| crystal | symmetry | theory | result |
|---|---|---|---|
| H3 Mn2 Ni2 O8 | P1 | r2SCAN+rVV10 | calculated band gap 0.00 eV |
| F6 Mo1 W1 | P2$_{1}$/c | r²SCAN | net moment 0.00 μB/atom |
| Mn2 O5 V1 | C2/c | PBE+U | calculated band gap 0.81 eV |
| K2CaNiF6 | Fm-3m | r²SCAN | largest atomic moment 1.72 μB; magnetisation 0.00 T; lead of parallel spins over the best other order -1 meV per magnetic atom |